gaseous PEt, name: ethylphosphorus
functional: binary-encounter-Bethe (BEB) theory on G0W0 levels//ωB97X-D3(BJ)
remark: not checked against measurements
incident electron energy at maximum ionization cross section: 64 eV

thermal ALD of HfSi on Si-terminated HfSi(210) (axes b < c < a) from Hf(N(CH3)2)3Cp, then SiH2I2, doses: 10 Pa for 2 s then 100 Pa for 10 s, with 5 s purges
functional: a mean-field microkinetic model on r²SCAN+rVV10//rev-vdW-DF2 (worse than guessing on published processes)
remark: this model missed its lab check; the model has no sink for the precursor's carbon, so any that stays limits growth; no growth of HfSi, with solid SiC favoured; that may be false, as this functional puts deposition too far uphill
net areal density of Hf atoms added per cycle at 100 °C: 0.00 atoms/nm²
net areal density of Si atoms added per cycle at 100 °C: 0.00 atoms/nm²
net areal density of Hf atoms added per cycle at 200 °C: 0.00 atoms/nm²
net areal density of Si atoms added per cycle at 200 °C: 0.00 atoms/nm²
net areal density of Hf atoms added per cycle at 300 °C: 0.00 atoms/nm²
net areal density of Si atoms added per cycle at 300 °C: 0.00 atoms/nm²